Calculated properties

According to HSE06, Pt substituting for Te (site 3 of 5) in Ga7Te10 [R32] (1 in 20) has a calculated max. energy gap near E_F of 1.412 eV and a calculated E_LUMO − E_HOMO of 1.412 eV.